compound	system	method	remark	result
otherwise H-covered Si(110)	reaction GeH4(g) → GeH3* + H* (dissociative adsorption) at two top atoms that face each other across a trough (bare Si and bare Si), 1.25 nm² cell	HSE06-D3(BJ)//r2SCAN+rVV10	not checked against measurements	adsorption energy before reaction (negative if bound) -0.25 eV; reaction energy (from the separated reactants to the product) -2.65 eV
hydroxylated (101) face of α-cristobalite (SiO2) bearing 4.9 Q³ silanols per nm²	etch step (*O)SiF2(CH3) + HF(g) → *OH + SiF3(CH3)(g) (HF breaking the last Si-O back bond), 1.63 nm² slab model	HSE06-D3(BJ)//r2SCAN+rVV10	not checked against measurements	adsorption energy before reaction (negative if bound) -0.54 eV; reaction energy (from the separated reactants to the separated products) 0.03 eV; reaction energy (from the separated reactants to the adsorbed products, before desorption) -0.31 eV; desorption energy of the gaseous product 0.34 eV